First-principles data

Er2AlTe (erbium aluminum telluride) (Cmcm), temperature: 300 by Boltzmann equation in r2SCAN => mean relative spectral width of the phonon modes at room temperature from Boltzmann transport theory at the r²SCAN level 0.88 %, fractional contribution of intermode tunnelling to κph at room temperature from the phonon Boltzmann equation in r2SCAN 1.45 %
La2Al2Ge (lanthanum aluminum germanide) (Cmcm), temperature: 300 by Boltzmann equation in r2SCAN+rVV10 => mean relative spectral width of the phonon modes at room temperature from Boltzmann transport theory at the r²SCAN level 1.30 %, fractional contribution of intermode tunnelling to κph at room temperature from the phonon Boltzmann equation in r2SCAN 2.00 %